W3GeSi5 in Fmm2 by PBE (remark: doubtful) → density of states within about 0.2 eV of the Fermi level 0.098 states/eV per atom